At the r²SCAN level, CaYB$_{8}$ (space group Pmmm) shows an E$_{f}$ of -0.45 eV/atom.
According to a learned potential, quasi-harmonic to first order, on a structure that the potential relaxed and DFT didn't, BaPd12B4 (space group Im-3) has a direction-averaged linear CTE at 300 K (MLIP) of 10.2 ppm/°C, a linear thermal expansivity α averaged over 300–1000 K with a machine-learned force field of 11.0 ppm/°C, an average Grüneisen parameter at 300 K from a machine-learning potential of 1.66, a thermal pressure coefficient at 300 K from a machine-learning potential of 4.25 MPa/K, a lattice thermal expansion coefficient (1/a)(da/dT) at 300 K with an ML potential of 10.2 ppm/°C and a linear thermal expansivity parallel to b at T = 300 K (machine-learned force field) of 10.2 ppm/°C.
According to r2SCAN+rVV10, Cs2BiBr5 (space group Pnma) has a net magnetization of 0.00 μ_B/atom.
According to r2SCAN+rVV10, Cs$_{2}$LiBiCl$_{6}$ (space group Fm$\bar{3}$m) has a net magnetization of 0.00 μ_B/atom.
At the r2SCAN+rVV10 level, Ba2OsH6 (space group Fm-3m) shows an E$_{f}$ of -0.65 eV/atom.
At the r2SCAN+D4 level, CuNbCl$_{6}$ (space group R3) shows a net magnetization of 0.00 μ_B/atom.
At the r²SCAN level, BaCdOTe (space group Cmc2$_{1}$) (gap: own, wavelength: 589, thickness: 500) shows a computed offset of the absorption edge above E$_{g}$ of 0.11 eV, a computed Kane energy at the minimum direct band gap of 3.00 eV, a polarization anisotropy of the absorption onset of 0.33 eV, an α(589 nm) of 0.75 per μm, a theoretical maximum solar cell efficiency for a film 500 nm thick of 18.9 % and a 589 nm refractive index of 2.65.
According to r2SCAN with independent particles and HSE06's gap, at 1550 nm, Na3Ga3S4 (space group C2/m) (gap: HSE06, wavelength: 1550, thickness: 500) has a sub-direct-gap refractive index n(1550 nm) of 2.42 and an optical birefringence at λ = 1550 nm (provided ħω is below the direct bandgap) of 0.304.
According to r2SCAN+D4, CuHgAlCl6 (space group C2) has an atomic volume of 25.5 Å^3/atom.
According to r2SCAN+rVV10, K2Au2SbTe (space group P-6m2) has a volumetric mass density of 6.48 g/cm³, an energy relative to the most stable decomposition products of 53 meV per atom, an E$_{coh}$ per atom of 3.03 eV/atom and a N(E$_{F}$) of 0.46 per eV per atom.
At the a calculation of effective masses (r2SCAN on HSE06+D3's structure, without spin-orbit coupling) level, ottemannite tin sesquisulfide shows an avg. m$_{h}$* of 0.81 m₀, an electron DOS mass of 2.50 m₀, a minimum directional electron effective mass of 0.37 m₀, an effective electron mass m$_{n}$* in the direction of largest mass of 2.47 m₀, a CB to CB+1 separation ΔE at the CBM k-point of 0.04 eV and a m*$_{DOS}$,h of 1.36 m₀.
According to r²SCAN, double perovskite Sr$_{2}$HoSbO$_{6}$ has a shear modulus of 81 GPa and a Young's modulus of 205 GPa.
According to DD-r2SCANH with spin-orbit coupling, BaHf(BO3)2 (space group R-3) has a computed E$_{gap}$ of 8.39 eV.
According to r²SCAN, ordered Li$_{2}$Ge$_{0.5}$Si$_{0.5}$ (space group Amm2) has an E$_{f}$ of -0.26 eV/atom.
According to GGA-PBE, HgSn$_{4}$Se$_{4}$ (space group I$\bar{4}$2m) has a net magnetization of 0.00 μ_B/atom.
According to HSE, Na$_{2}$Al$_{2}$Sb$_{2}$O$_{7}$ (space group P$\bar{3}$m1) has a computed E$_{g}$^dir of 4.73 eV, a volumetric mass density of 3.64 g/cm³ and an energy relative to the most stable decomposition products of 26 meV per atom.
According to r2SCANh, LiNbO3-type zinc metatitanate (space group R3c) has an atomic volume of 10.2 Å^3/atom.
According to HSE, NaMgAs (space group P4/nmm) has a computed E$_{g}$^dir of 1.83 eV.
According to r2SCAN+rVV10, TlPbPS$_{4}$ (space group Pnma) has a lowest optical phonon frequency of -29 1/cm and a maximum phonon frequency ω$_{max}$ at Γ (with NAC) of 575 1/cm.
According to r2SCAN+rVV10, ordered Ba$_{0.75}$Ca$_{0.25}$Br$_{2}$ (space group P$\bar{4}$3m) has an atomic volume of 35.9 Å^3/atom.
At the PBE, from the optical spectrum level, LiMg$_{2}$In (space group Pmmn) (wavelength: 250, thickness: 10) shows a plasma frequency of the conduction electrons of 4.07 eV.
At the r²SCAN level, Cs$_{2}$Au (space group I4/mmm) shows a net magnetization of 0.00 μ_B/atom.
According to r²SCAN, CaBeAsF (space group P4/nmm) has a computed E$_{g}$^dir of 1.57 eV.
At the r²SCAN level, PbSb2O6-type calcium metaantimonate shows an ε$_{inf}$ of 3.36, a minimum optical phonon frequency at q = 0 of 142 1/cm and a maximum phonon frequency ω$_{max}$ at Γ (with NAC) of 707 1/cm.